Calculated properties

As on Si sites at the (211) twin boundary in C11b WSi2, one solute atom per 0.85 nm² by DFT-PBEsol (remark: not checked against measurements) → Rice-Wang change in the work of separation per solute atom (negative if embrittling) (solute at its most stable site on either fracture surface) -1.24 eV
Al at the Σ3 (112)[1-10] symmetric tilt grain boundary in fcc Rh, one solute atom per 0.71 nm² by DFT (r2SCAN) (remark: only its sign was checked against measurements) → Rice-Wang change in the work of separation per solute atom (negative if embrittling) (solute at its most stable site on either fracture surface) -0.28 eV, change in the work of separation per area (solute at its most stable site on either fracture surface) -0.06 J/m²
O impurity at the bcc-Mo Σ13(510)[001] STGB, one solute atom per 0.76 nm² by DFT (r2SCAN) (remark: only its sign was checked against measurements) → Rice-Wang change in the work of separation per solute atom (negative if embrittling) (solute left where the cleavage finds it) -1.11 eV, change in the work of separation per area (solute left where the cleavage finds it) -0.23 J/m²
Co at the coincidence interface of Ru(0001) with Si-terminated 3C-SiC(111), one solute atom per 0.76 nm², matched at 4:3 surface cells, rotated by 30°, SiC strained by 1.4% and 1.4% by DFT-PBEsol (remark: the same calculation in r2SCAN missed its lab check; an idealized interface, with no sites tried inside the SiC) → Rice-Wang change in the work of separation per solute atom (negative if embrittling) (solute on the Ru fracture surface) 0.13 eV
P at the Σ3 (111)[1-10] symmetric tilt grain boundary in fcc Ir, one solute atom per 0.77 nm² by DFT (r2SCAN) (remark: only its sign was checked against measurements) → Rice-Wang change in the work of separation per solute atom (negative if embrittling) (solute at its most stable site on either fracture surface) -3.39 eV, change in the work of separation per area (solute at its most stable site on either fracture surface) -0.71 J/m²
Si substituting for Cu at the metastable form of the coincidence interface of Al-terminated θ-CuAl2(001) with Ta-terminated WC-type TaN(0001), one solute atom per 1.08 nm², matched at 3:15 surface cells, rotated by 15°, TaN strained by 0.1% and -3.7% by DFT (r2SCAN) (remark: this method missed its lab check; an idealized interface, with no sites tried inside the TaN; the clean interface may be only metastable; the fracture surfaces are metastable; a lower, rearranged form isn't counted; the host has moments that may be an artifact; the conductor would break within itself first) → Rice-Wang change in the work of separation per solute atom (negative if embrittling) (solute on the CuAl2 fracture surface) 0.25 eV, change in the work of separation per area (solute on the CuAl2 fracture surface) 0.04 J/m²
Mn_W substitutional defect at the coincidence-site interface of tetragonal-phase WSi2(110) and Ti-terminated TiN(111), one solute atom per 0.71 nm², matched at 4:9 surface cells, rotated by 0.2°, TiN strained by 1.2% and 0.4% by DFT (r2SCAN) (remark: this method missed its lab check; an idealized interface, with no sites tried inside the TiN; the conductor would break within itself first) → Rice-Wang change in the work of separation per solute atom (negative if embrittling) (solute on the TiN fracture surface) 1.47 eV, change in the work of separation per area (solute on the TiN fracture surface) 0.33 J/m²
Ti substituting for Rh at the Σ3 (111)[1-10] symmetric tilt grain boundary in CsCl-type RhAl, one solute atom per 0.61 nm² by RPBE (remark: not checked against measurements; the fracture surfaces are metastable) → Rice-Wang change in the work of separation per solute atom (negative if embrittling) (solute left where the cleavage finds it) -0.44 eV
hcp Ru Σ7 (0001) twist grain boundary containing Ta, one solute atom per 1.33 nm² by DFT (r2SCAN) (remark: only its sign was checked against measurements) → Rice-Wang change in the work of separation per solute atom (negative if embrittling) (solute left where the cleavage finds it) -0.02 eV, change in the work of separation per area (solute left where the cleavage finds it) 0.00 J/m²
Mn solute at the Σ9(114)[1-10] STGB in fcc Cu, one solute atom per 1.08 nm² by RPBE (remark: only its sign in r2SCAN was checked against measurements) → Rice-Wang change in the work of separation per solute atom (negative if embrittling) (solute at its most stable site on either fracture surface) 0.20 eV
Mo substituting for Ru at the Σ5 (310)[001] symmetric tilt grain boundary in RuAl with the CsCl structure, one solute atom per 0.84 nm² by RPBE (remark: not checked against measurements) → Rice-Wang change in the work of separation per solute atom (negative if embrittling) (solute at its most stable site on either fracture surface) -0.19 eV
interfacial Ag at coincident Cu(111)/w-AlN(0001) (Al-terminated), one solute atom per 0.72 nm², matched at 13:9 surface cells, rotated by 13.9°, AlN strained by -2.2% and -2.2% by DFT-PBEsol (remark: the same calculation in r2SCAN missed its lab check; an idealized interface, with no sites tried inside the AlN; the conductor would break within itself first; includes a transfer of charge that parted faces wouldn't have) → Rice-Wang change in the work of separation per solute atom (negative if embrittling) (solute on the AlN fracture surface) -0.53 eV
Au at the coincidence interface between Cu(111) and bcc Ta(110), one solute atom per 0.78 nm², matched at 14:10 surface cells, rotated by 10.2°, Ta strained by 3.1% and -2.7% by DFT (r2SCAN) (remark: this method missed its lab check; an idealized interface, with no sites tried inside the Ta; the conductor would break within itself first) → Rice-Wang change in the work of separation per solute atom (negative if embrittling) (solute on the Cu fracture surface) -0.25 eV, change in the work of separation per area (solute on the Cu fracture surface) -0.05 J/m²
Cl substituting for Al at the Σ3 (112)[1-10] symmetric tilt grain boundary in L12 Al3Sc, one solute atom per 1.64 nm² by DFT (r2SCAN) (remark: not checked against measurements; the host has moments that may be an artifact; the cut leaves faces that lie above the crystal's plain ones) → Rice-Wang change in the work of separation per solute atom (negative if embrittling) (solute at its most stable site on either fracture surface) -3.14 eV, change in the work of separation per area (solute at its most stable site on either fracture surface) -0.31 J/m², free-surface segregation energy from a substitutional site in bulk Al3Sc (negative if bound) (solute at its most stable site on either fracture surface) -4.66 eV
Cu at the coincidence interface between Ru(0001) and bcc Ta(110), one solute atom per 0.76 nm², matched at 6:5 surface cells, rotated by 19.5°, Ta strained by 0.2% and -1.8% by RPBE (remark: the same calculation in r2SCAN missed its lab check; an idealized interface, with no sites tried inside the Ta; the conductor would break within itself first) → Rice-Wang change in the work of separation per solute atom (negative if embrittling) (solute on the Ta fracture surface) -0.69 eV
Ti segregant at the O-terminated Cu(111)/SiO2(0001) coincidence interface (SiO2 as α-quartz), one solute atom per 0.66 nm², matched at 4:1 surface cells, rotated by 0°, SiO2 strained by 2.8% and 2.8% by RPBE (remark: the same calculation in r2SCAN missed its lab check; an idealized interface, with no sites tried inside the SiO2; the conductor would break within itself first; the bare oxygen-rich face may have a lower form) → Rice-Wang change in the work of separation per solute atom (negative if embrittling) (solute on the Cu fracture surface) 2.41 eV
As on the Si sublattice at the Σ3 (111)[1-10] symmetric tilt GB of CaF2-type NiSi2, one solute atom per 0.88 nm² by DFT (r2SCAN) (remark: not checked against measurements) → Rice-Wang change in the work of separation per solute atom (negative if embrittling) (solute at its most stable site on either fracture surface) -0.12 eV, change in the work of separation per area (solute at its most stable site on either fracture surface) -0.02 J/m², free-surface segregation energy from a substitutional site in bulk NiSi2 (negative if bound) (solute at its most stable site on either fracture surface) -1.21 eV
chlorine on Al sites in the RuAl(110) / N-terminated TiN(111) coincidence interface, one solute atom per 1.64 nm², matched at 13:21 surface cells, rotated by 11.3°, TiN strained by 1.7% and -1.2% by DFT-PBEsol (remark: the same calculation in r2SCAN missed its lab check; an idealized interface, with no sites tried inside the TiN) → Rice-Wang change in the work of separation per solute atom (negative if embrittling) (solute on the RuAl fracture surface) -2.06 eV
F at the coincidence interface of Mo(110) with N-terminated TiN(111), one solute atom per 0.98 nm², matched at 14:13 surface cells, rotated by 0.8°, TiN strained by 0.2% and -2.7% by DFT (r2SCAN) (remark: this method missed its lab check; an idealized interface, with no sites tried inside the TiN; the fracture surfaces are metastable) → Rice-Wang change in the work of separation per solute atom (negative if embrittling) (solute on the Mo fracture surface) -3.44 eV, change in the work of separation per area (solute on the Mo fracture surface) -0.56 J/m²
S substituting for Al at the Σ5 (310)[001] symmetric tilt grain boundary in NiAl with the CsCl structure, one solute atom per 0.78 nm² by RPBE (remark: not checked against measurements; a lower, rearranged form isn't counted) → Rice-Wang change in the work of separation per solute atom (negative if embrittling) (solute at its most stable site on either fracture surface) -1.58 eV
P substituting for Co at the coincidence interface of Si-terminated CoSi2(111) with Si-terminated 3C-SiC(111), one solute atom per 1.10 nm², matched at 9:13 surface cells, rotated by 13.9°, SiC strained by 1.5% and 1.5% by DFT-PBEsol (remark: the same calculation in r2SCAN missed its lab check; an idealized interface, with no sites tried inside the SiC) → Rice-Wang change in the work of separation per solute atom (negative if embrittling) (solute on the CoSi2 fracture surface) -1.37 eV
Co at the coincidence interface of Ru(0001) with N-terminated wurtzite AlN(000-1), one solute atom per 0.76 nm², matched at 4:3 surface cells, rotated by 30°, AlN strained by 0.5% and 0.5% by DFT-PBEsol (remark: the same calculation in r2SCAN missed its lab check; an idealized interface, with no sites tried inside the AlN; includes a transfer of charge that parted faces wouldn't have) → Rice-Wang change in the work of separation per solute atom (negative if embrittling) (solute on the AlN fracture surface) -0.87 eV
Cu substituting for Si at the Σ11 (113)[1-10] symmetric tilt grain boundary in fluorite CoSi2, one solute atom per 0.94 nm² by DFT-PBEsol (remark: not checked against measurements; the fracture surfaces are metastable) → Rice-Wang change in the work of separation per solute atom (negative if embrittling) (solute left where the cleavage finds it) 0.81 eV
C11b MoSi2 (103)[010] symmetric tilt grain boundary containing interstitial O, one solute atom per 0.99 nm² by DFT-PBEsol (remark: not checked against measurements) → Rice-Wang change in the work of separation per solute atom (negative if embrittling) (solute at its most stable site on either fracture surface) -3.23 eV
interstitial C at the NiAl(110)/Ru(0001) coincidence interface, one solute atom per 0.93 nm², matched at 8:15 surface cells, rotated by 30°, Ru strained by -0.2% and -2.2% by RPBE (remark: the same calculation in r2SCAN missed its lab check; an idealized interface, with no sites tried inside the Ru; the conductor would break within itself first) → Rice-Wang change in the work of separation per solute atom (negative if embrittling) (solute on the Ru fracture surface) -0.51 eV
C-segregated Cu(001)/TiN(001) coincidence interface, one solute atom per 0.83 nm², matched at 13:9 surface cells, rotated by 33.7°, TiN strained by 1.5% and 1.5% by RPBE (remark: the same calculation in r2SCAN missed its lab check; an idealized interface, with no sites tried inside the TiN) → Rice-Wang change in the work of separation per solute atom (negative if embrittling) (solute on the Cu fracture surface) 0.17 eV
Mn segregant at the O-terminated Ir(111)/SiO2(0001) coincidence interface (SiO2 as α-quartz), one solute atom per 0.83 nm², matched at 13:4 surface cells, rotated by 13.9°, SiO2 strained by -0.4% and -0.4% by DFT-PBEsol (remark: the same calculation in r2SCAN missed its lab check; an idealized interface, with no sites tried inside the SiO2; the partner has distorted; a lower, rearranged form isn't counted; the fracture surfaces are metastable; the bare oxygen-rich face may have a lower form) → Rice-Wang change in the work of separation per solute atom (negative if embrittling) (solute on the Ir fracture surface) 0.65 eV
Co substituting for Al at the (211) twin boundary in θ-CuAl2, one solute atom per 0.74 nm² by RPBE (remark: not checked against measurements) → Rice-Wang change in the work of separation per solute atom (negative if embrittling) (solute left where the cleavage finds it) 2.30 eV
C at the coincidence interface of Al(111) with Al2-terminated α-Al2O3(0001), one solute atom per 0.83 nm², matched at 3:1 surface cells, rotated by 30°, Al2O3 strained by 2.8% and 2.8% by DFT (r2SCAN) (remark: this method missed its lab check; an idealized interface, with no sites tried inside the Al2O3; the interface's composition is only metastable; a lower, rearranged form isn't counted; the fracture surfaces are metastable; the conductor would break within itself first; the functionals rank two forms differently) → Rice-Wang change in the work of separation per solute atom (negative if embrittling) (solute on the Al2O3 fracture surface) -0.06 eV, change in the work of separation per area (solute on the Al2O3 fracture surface) -0.01 J/m²
N at the coincidence interface of Ir(111) with Ta-terminated WC-type TaN(0001), one solute atom per 1.02 nm², matched at 16:13 surface cells, rotated by 13.9°, TaN strained by 2.7% and 2.7% by DFT-PBEsol (remark: the same calculation in r2SCAN missed its lab check; an idealized interface, with no sites tried inside the TaN; the conductor would break within itself first) → Rice-Wang change in the work of separation per solute atom (negative if embrittling) (solute on the Ir fracture surface) -0.17 eV
Au at the coincidence interface of Cu(111) with Ru(0001), one solute atom per 0.72 nm², matched at 13:12 surface cells, rotated by 16.1°, Ru strained by -2.7% and -2.7% by DFT-PBEsol (remark: the same calculation in r2SCAN missed its lab check; an idealized interface, with no sites tried inside the Ru; the conductor would break within itself first) → Rice-Wang change in the work of separation per solute atom (negative if embrittling) (solute on the Ru fracture surface) 0.22 eV
interstitially dissolved N at the [001] symmetric tilt Σ5 (310) boundary in CsCl-type IrAl, one solute atom per 0.85 nm² by DFT (r2SCAN) (remark: not checked against measurements) → Rice-Wang change in the work of separation per solute atom (negative if embrittling) (solute left where the cleavage finds it) 0.33 eV, change in the work of separation per area (solute left where the cleavage finds it) 0.06 J/m², free-surface segregation energy from an interstitial site in bulk IrAl (negative if bound) (solute left where the cleavage finds it) -2.64 eV